Simulation summary

With PBE+D3(BJ), we obtain for Al₂Cd in I4/mmm (remark: doubtful) a DOS near EF (about ±0.2 eV) of 0.367 states/eV per atom.
With PBEsol, we obtain for Ru₅Cu₂Al₃ in P2/m (pressurized to 5 GPa) a longest Ru bond length in the first coordination shell of 2.960 Å and a relative change in volume ΔV/V0 of -2.071 %.
With LDA, we obtain for MgO in F-43m (remark: doubtful: it includes the strain energy of another functional's geometry) an energy relative to the rock-salt phase of 178.0 meV per atom.
Calculations on Ta₁₀Ge₃Si₃ in Fmm2 (under uniaxial strain of +1% in the [100] direction) with r²SCAN yield an atomic volume of 16.3 Å3/atom.